Calculated properties

With DFT-r2SCAN, we obtain for Bi3BS6 in Cmc2_1 a B–S nearest-neighbor distance of 1.92 angstrom and a Bi–S nearest-neighbor distance of 2.68 angstrom. Calculations on Mg2InWO6 in P1 with r2SCAN+U yield a W–O nearest-neighbor distance of 1.86 angstrom, a Mg–O nearest-neighbor distance of 2.00 angstrom and an In–O nearest-neighbor distance of 2.09 angstrom. With DFT-r2SCAN, we obtain for HfTiPd4Al2 in P-6m2 a Pd–Al nearest-neighbor distance of 2.53 angstrom, a Ti–Pd nearest-neighbor distance of 2.79 angstrom and a Hf–Pd nearest-neighbor distance of 2.82 angstrom. With r2SCAN+rVV10, we obtain for CmSCl in P2_1/c a nearest-neighbour distance d(Cm–S) of 2.76 angstrom and a nearest-neighbour distance d(Cm–Cl) of 2.84 angstrom. Calculations on C21H30CuF6Sb in R3 with r2SCAN+rVV10 yield a C–H nearest-neighbor distance of 1.08 angstrom, a Sb–F nearest-neighbor distance of 1.89 angstrom and a Cu–C nearest-neighbor distance of 2.14 angstrom. With r2SCAN+rVV10, we obtain for Ca2PdCl8 in C2/m a Pd–Cl nearest-neighbor distance of 2.32 angstrom and a Ca–Cl nearest-neighbor distance of 2.60 angstrom. With r2SCAN+rVV10, we obtain for TeSe2 in P2 a shortest Se–Se distance of 2.43 angstrom and a Te–Se nearest-neighbor distance of 2.60 angstrom. With DFT-r2SCAN, we obtain for FrK4F5 in C2/m a K–F nearest-neighbor distance of 2.59 angstrom and a Fr–F nearest-neighbor distance of 2.92 angstrom. Calculations on Ba2AlGe3 in Fmmm with DFT-r2SCAN yield an Al–Ge nearest-neighbor distance of 2.48 angstrom and a Ba–Ge nearest-neighbor distance of 3.52 angstrom. With DFT-r2SCAN, we obtain for MgZnS2 in I-42d a Zn–S nearest-neighbor distance of 2.35 angstrom and a Mg–S nearest-neighbor distance of 2.44 angstrom. With DFT-r2SCAN, we obtain for Sc4GeN2S in P-6m2 a Sc–N nearest-neighbor distance of 2.25 angstrom, a Sc–S nearest-neighbor distance of 2.60 angstrom and a Sc–Ge nearest-neighbor distance of 2.86 angstrom. Calculations on TiTaSi2P2 in P4mm with DFT-r2SCAN yield a shortest Si–Si distance of 2.41 angstrom, a Ti–P nearest-neighbor distance of 2.57 angstrom and a Ta–P nearest-neighbor distance of 2.61 angstrom. Calculations on BaLaAlSe4 in P21/m with r2SCAN+rVV10 yield an Al–Se nearest-neighbor distance of 2.35 angstrom, a La–Se nearest-neighbor distance of 3.02 angstrom and a Ba–Se nearest-neighbor distance of 3.20 angstrom. With r2SCAN+U, we obtain for KTl2PuF6 in P-1 a Pu–F nearest-neighbor distance of 2.26 angstrom, a K–F nearest-neighbor distance of 2.59 angstrom and a Tl–F nearest-neighbor distance of 2.69 angstrom. With DFT-r2SCAN, we obtain for Sc2CO in R-3m a Sc–C nearest-neighbor distance of 2.25 angstrom and a Sc–O nearest-neighbor distance of 2.32 angstrom. With r2SCAN+rVV10, we obtain for YZrSe3 in C2 a Zr–Se nearest-neighbor distance of 2.70 angstrom and an Y–Se nearest-neighbor distance of 2.79 angstrom. Calculations on nickel tantalate in Pbcn with r2SCAN+U yield a Ta–O nearest-neighbor distance of 1.82 angstrom and a Ni–O nearest-neighbor distance of 2.05 angstrom. With DFT-r2SCAN, we obtain for La2Co2Ge in C2/c a shortest Co–Co distance of 2.31 angstrom, a Co–Ge nearest-neighbor distance of 2.61 angstrom and a La–Co nearest-neighbor distance of 2.96 angstrom. With r2SCAN+U, we obtain for Sr2TiNbO6 in C2/m a Ti–O nearest-neighbor distance of 1.98 angstrom, a Nb–O nearest-neighbor distance of 2.00 angstrom and a Sr–O nearest-neighbor distance of 2.62 angstrom. With DFT-r2SCAN, we obtain for Ta2PtAl3 in P6_3/mmc a shortest Al–Al distance of 2.51 angstrom, a Pt–Al nearest-neighbor distance of 2.52 angstrom and a shortest Ta–Ta distance of 2.85 angstrom. Calculations on TaSe2 in P63mc with r2SCAN+rVV10 yield a Ta–Se nearest-neighbor distance of 2.59 angstrom. Calculations on Y2Ag3GeTe6 in C2/m with r2SCAN+rVV10 yield an Ag–Te nearest-neighbor distance of 2.86 angstrom, a Ge–Te nearest-neighbor distance of 2.95 angstrom and an Y–Te nearest-neighbor distance of 3.05 angstrom. With DFT-r2SCAN, we obtain for Ni3Pd2Pt3 in Pmmm a Ni–Pd nearest-neighbor distance of 2.61 angstrom, a Ni–Pt nearest-neighbor distance of 2.65 angstrom and a shortest Pt–Pt distance of 2.67 angstrom. With r2SCAN+rVV10, we obtain for holmium bromide in C2/m a Ho–Br nearest-neighbor distance of 2.77 angstrom. With DFT-r2SCAN, we obtain for ordered Hf0.2Zr0.8Co in P4/mmm a Hf–Co nearest-neighbor distance of 2.75 angstrom and a Zr–Co nearest-neighbor distance of 2.77 angstrom. Calculations on LuICl2 in C2/m with r2SCAN+rVV10 yield a Lu–Cl nearest-neighbor distance of 2.58 angstrom and a Lu–I nearest-neighbor distance of 2.96 angstrom. Calculations on VNi4Ga3 in P4/mmm with DFT-r2SCAN yield a Ni–Ga nearest-neighbor distance of 2.47 angstrom and a V–Ni nearest-neighbor distance of 2.54 angstrom. With r2SCAN+rVV10, we obtain for La6SnGe2Te3 in C2/m a La–Ge nearest-neighbor distance of 3.08 angstrom, a La–Sn nearest-neighbor distance of 3.19 angstrom and a La–Te nearest-neighbor distance of 3.26 angstrom. With DFT-r2SCAN, we obtain for ScHfAl in P6_3/mmc a Sc–Al nearest-neighbor distance of 2.79 angstrom and a shortest Hf–Hf distance of 3.01 angstrom. With r2SCAN+rVV10, we obtain for Tl3PaTe4 in Cmmm a Pa–Te nearest-neighbor distance of 2.93 angstrom and a Tl–Te nearest-neighbor distance of 3.31 angstrom. With DFT-r2SCAN, we obtain for AcWN3 in R3c a W–N nearest-neighbor distance of 1.88 angstrom and an Ac–N nearest-neighbor distance of 2.70 angstrom. Calculations on C12H14N2OS in P-1 with r2SCAN+rVV10 yield a H–N nearest-neighbor distance of 1.03 angstrom, a C–H nearest-neighbor distance of 1.09 angstrom, a C–O nearest-neighbor distance of 1.23 angstrom, a C–N nearest-neighbor distance of 1.28 angstrom, a shortest C–C distance of 1.39 angstrom and a C–S nearest-neighbor distance of 1.76 angstrom.